DFT results

Pca2_1 HfO2:(Al,Si) with 6.25% Al and 3.12% Si on the cation sublattice and 1.56% charge-compensating V_O on the O sublattice (0 GPa, Hf29Al2SiO63 quasirandom supercell, single configuration, single domain, 1-axis on the long axis, 3-axis on the polarization vector as defined from cubic fluorite) was studied in GGA-PBEsol (remark: not checked against measurements), where its elastic constant C44 equals 70 GPa, its elastic constant C55 equals 23 GPa and its elastic constant C66 equals 89 GPa.
orthorhombic (oIII, Pca2_1) HfO2 with 1.56% of its oxygen sites left vacant without charge compensation (0 GPa, relaxed Hf32O63 supercell, single domain, 1-axis on the long axis, 3-axis on the polarization vector as defined from cubic fluorite) was studied in r2SCAN+rVV10 (remark: not checked against measurements), where its elastic constant C44 equals 99 GPa, its elastic constant C55 equals 100 GPa and its elastic constant C66 equals 142 GPa.
Within r2SCAN+rVV10, Hf0.5Zr0.5O2 (Pca2₁) doped with Ti at 12.5% of the cation sublattice ((001) film, 0% biaxial strain, Hf14Zr14Ti4O64 SQS cell, single domain, axis 1 = long axis, axis 3 ∥ P (fluorite reference)) (remark: not checked against measurements) is found to have an elastic constant C44 of 86 GPa, an elastic constant C55 of 78 GPa and an elastic constant C66 of 123 GPa.
Within r²SCAN, HfO2:Dy (Pca2₁, 12.5% cation-site substitution, 3.12% of O sites vacant for charge balance) (0 GPa, Hf28Dy4O62 quasirandom supercell, single configuration, single domain, 1-axis on the long axis, 3-axis on the polarization vector as defined from cubic fluorite) (remark: not checked against measurements) is found to have an elastic constant C44 of 79 GPa, an elastic constant C55 of 61 GPa and an elastic constant C66 of 104 GPa.
polar orthorhombic (Pca21) Hf0.75Zr0.25O2 with La on 12.5% of the cation sites and compensating vacancies on 3.12% of the O sites (stress-free, one quasi-random Hf21Zr7La4O62 cell, single domain, axis 1 the long one and 3 along the polarization as counted from fluorite) was studied in r2SCAN+rVV10 (remark: not checked against measurements), where its elastic constant C44 equals 68 GPa, its elastic constant C55 equals 62 GPa and its elastic constant C66 equals 85 GPa.
Within LDA, Ta,N-codoped polar orthorhombic Hf0.5Zr0.5O2 (Pca2₁) with Ta on 3.12% of cation sites and N on 1.56% of anion sites (0 GPa, Zr16Hf15TaO63N quasirandom supercell, single configuration, single domain, 1-axis on the long axis, 3-axis on the polarization vector as defined from cubic fluorite) (remark: not checked against measurements) is found to have an elastic constant C44 of 91 GPa, an elastic constant C55 of 98 GPa and an elastic constant C66 of 137 GPa.
Within GGA-PBEsol, orthorhombic (oIII, Pca2_1) ZrO2 with 4.69% of its oxygen sites left vacant without charge compensation (0 GPa, relaxed Zr32O61 supercell, single domain, 1-axis on the long axis, 3-axis on the polarization vector as defined from cubic fluorite) (remark: not checked against measurements) is found to have an elastic constant C44 of 81 GPa, an elastic constant C55 of 86 GPa and an elastic constant C66 of 121 GPa.
Hf0.5Zr0.5O2:Gd (Pca2₁, 6.25% cation-site substitution, 1.56% of O sites vacant for charge balance) ((111) film, 0% biaxial strain, Hf15Zr15Gd2O63 SQS cell, single domain, axis 1 = long axis, axis 3 ∥ P (fluorite reference)) was studied in LDA (remark: not checked against measurements), where its elastic constant C44 equals 85 GPa, its elastic constant C55 equals 84 GPa and its elastic constant C66 equals 120 GPa.
polar orthorhombic (Pca21) HfO2 with La on 6.25% of the cation sites, Sc on 6.25% of the cation sites and compensating vacancies on 3.12% of the O sites (stress-free, one quasi-random Hf28La2Sc2O62 cell, single domain, axis 1 the long one and 3 along the polarization as counted from fluorite) was studied in r2SCAN+rVV10 (remark: not checked against measurements), where its elastic constant C44 equals 88 GPa, its elastic constant C55 equals 79 GPa and its elastic constant C66 equals 111 GPa.
HfO2:Er (Pca2₁, 6.25% cation-site substitution, 1.56% of O sites vacant for charge balance) ((001) film, -2% biaxial strain, Hf30Er2O63 SQS cell, single domain, axis 1 = long axis, axis 3 ∥ P (fluorite reference)) was studied in r2SCAN+rVV10 (remark: not checked against measurements), where its elastic constant C44 equals 96 GPa, its elastic constant C55 equals 97 GPa and its elastic constant C66 equals 142 GPa.
HfO2 (polar orthorhombic, Pca2_1) with La on 6.25% of cation sites and O-site vacancies of which 1.56% of O sites are compensating and 1.56% uncompensated (0 GPa, Hf30La2O62 quasirandom supercell, single configuration, single domain, 1-axis on the long axis, 3-axis on the polarization vector as defined from cubic fluorite) was studied in HSE (remark: not checked against measurements), where its elastic constant C44 equals 93 GPa, its elastic constant C55 equals 77 GPa and its elastic constant C66 equals 114 GPa.
Y/Nb co-substituted Pca2₁ ZrO2 (Y on 12.5% of cation sites, Nb on 12.5% of cation sites) (0 GPa, Zr24Y4Nb4O64 quasirandom supercell, single configuration, single domain, 1-axis on the long axis, 3-axis on the polarization vector as defined from cubic fluorite) was studied in HSE (remark: not checked against measurements), where its elastic constant C44 equals 80 GPa, its elastic constant C55 equals 60 GPa and its elastic constant C66 equals 104 GPa.